Simulation summary

compound	case	functional	remark	energy to desorb the etch product [eV]
AgCl(100) slab	reaction Ag(acac)* → Ag vacancy + Ag(acac)(g) at a top Ag atom (originally bonded to 4 Cl), 1.81 nm² slab cell	HSE06-D3(BJ)//r2SCAN+rVV10	not checked against measurements; the whole slab distorted, so it may not be the real surface	2.69
ScF₃(100) at its fivefold site	reaction Sc(CH3)* + 2 F* → Sc vacancy + ScF2(CH3)(g) at a top Sc atom (originally bonded to 5 F), 1.62 nm² slab cell	ωB97M-V//r2SCAN+rVV10	not checked against measurements; a state may be metastable; the vacancy's form may be peculiar to r2SCAN+rVV10	5.18